First-principles data

At the r2SCAN level, an O atom (bonded to 4 Zn; 3.96 Å from the defect) at interstitial H (charge +1; as a hydroxyl; nearest metals Zn at 2.2 Å, Zn at 2.4 Å, Zn at 2.6 Å, Zn at 2.7 Å and In at 2.8 Å) in amorphous ternary oxide containing indium and zinc in a mole ratio of 1 to 5 (remark: such values missed their lab check; a learned potential made the glass) shows a ¹⁷O quadrupolar coupling constant C_Q of -1.55 MHz and an electric-field-gradient (EFG) asymmetry η of 0.88.

At the DD-PBE0 on HSE06 geometries level, the N–N complex (N_O–N_O) in indium gallium zinc oxide (InGaZnO₄) (space group P2/m) (Ga and Zn ordered in rows, charge +1, spin 1/2, on the O site with 2 Ga and 2 Zn at a mean 1.99 Å and the O site with 2 Ga and 2 Zn at a mean 1.99 Å, about C2h symmetry, nucleus: Ga with 3 O at 1.80 to 1.87 Å and 1 N at 1.85 Å, 1.85 Å from the atom with the most spin, mean of 2 alike) (remark: the isotropic part lacks core polarization) shows a ⁶⁹Ga isotropic hyperfine coupling of -57.9 MHz and an anisotropic part (A∥ − a_iso)/2 of the ⁶⁹Ga hyperfine interaction of 2.02 MHz.

According to r2SCAN on HSE06 geometries, the Sc–Sc complex (Sc_Mg–Sc_Mg) in magnesium monoxide (MgO) (charge 0, S = 1, approximately D2h symmetry) has a spin population summed over all Mg atoms of 0.12 electrons, a spin population summed over all O atoms of 0.38 electrons and a spin population summed over all Sc atoms of 1.50 electrons.

According to r2SCAN+rVV10//rev-vdW-DF2, MoO₂F₂* → MoO₂F* + F* on Mo(110) precovered with 10.7 CO/nm² (supercell area of 1.12 nm²) (remark: the same calculation in rev-vdW-DF2 missed its lab check on clean surfaces' barriers; the barrier may be too high, as the path starts above the reactants' lowest state; the layer rearranges into a higher form than its reference, and a lower one may exist) has a reaction barrier measured from the adsorbed reactant of 1.53 eV and a coverage-induced shift of the transition-state energy from its clean-surface value, both relative to the gas phase of 2.45 eV.

At the RPBE on rescaled r2SCAN geometries level, cleavage through a sheet of Ta on Mo sites in the (001) plane of MoSi2 (space group I4/mmm) (C11b structure, 2.44 Ta per nm² or 1 per 4 primitive cells of the plane, neutral cell, cut between atomic planes 1.33 Å apart, with Si outermost on both sides) (remark: not checked against measurements) shows a change in work of separation per Ta solute atom vs. the undoped crystal, without surface relaxation of -0.07 eV, a rigid-block cohesive strength estimated at the separation of maximum traction in r2SCAN of 31.7 GPa and a peak traction change Δσ_max/σ_max,0 relative to the pure crystal (estimated at the r²SCAN peak opening) of -1.4 %.

At the r2SCAN level, the O–Zn complex (O_As–Zn_Ga) in gallium monoarsenide (GaAs) (C3v-symmetric defect, net charge 0) shows an average distance between the defect O and its 3 neighbouring Ga atoms in a supercell of 64 lattice sites sampled at a single k-point of 2.023 angstrom and a total spin magnetic moment of 0 μB.

According to RPBE//rev-vdW-DF2, Ru(CO)₄* → Ru(CO)₃* + CO* on NH/Ru(0001) (NH precoverage = 7.9 nm⁻²) (supercell area of 1.02 nm²) (remark: the layer rearranges into a higher form than its reference, and a lower one may exist; the clean surface's value is doubtful; the top lies below the separated reactants or products) has a coverage-induced shift of the transition-state energy from its clean-surface value, both relative to the gas phase of 1.15 eV.

At the optB86b-vdW on r2SCAN geometries level, a Cd atom occupying a Si lattice site (Cd_Si) in trinickel silicide (Ni₃Si) (space group Pm3̄m) (chemical-potential range limited by precipitation of the pure elements or by vacancies forming spontaneously, without other compounds as competing phases) (remark: not checked against measurements) shows a solution energy of Cd under Ni-rich conditions, relative to bulk Cd of 0.80 eV and a solution energy of Cd under Si-rich conditions, relative to bulk Cd of 2.60 eV.